First-principles data

* one Pd atom on suspended single-layer h-BN with a 21.8° tilt GB made of 5-7 rings, N-N bonded, relaxed adsorption geometry, approach from above, periodic sheet of 96 atoms: HSE06+rVV10 on r2SCAN+rVV10 geometries (remark: the cell has a second, opposite boundary) highest filled level relative to the vacuum (on the atom's side) -5.33 eV, lowest empty level relative to the vacuum (on the atom's side) -2.28 eV
* amorphous multicomponent oxide with In, Ga and Zn cations in a mole ratio of 1:3:2, Ga atom (bonded to 5 O; 3.87 Å from the defect) at interstitial H (charge +1; as a hydroxyl; nearest metals Zn at 2.4 Å, Zn at 2.5 Å, Ga at 2.6 Å, Zn at 2.7 Å and In at 2.7 Å): DFT-r2SCAN (remark: such values missed their lab check; a learned potential made the glass) quadrupole coupling C_Q of ⁷¹Ga -19.6 MHz, field-gradient asymmetry η 0.61